Q: What does r2SCAN's harmonic phonons, and in part a learned potential's expansion of a structure that it relaxed and DFT didn't give for Li<sub>2</sub>CdSiSe<sub>4</sub> (P-42<sub>1</sub>m, No. 113)?
A: The band gap shift due to zero-point motion, with phonons from r2SCAN is -198 meV, the vibrational correction to the static bandgap at 300 K from r2SCAN lattice dynamics is -408 meV and the rate of band-gap change with temperature around 300 K, using r2SCAN lattice dynamics is -1.023 meV/K.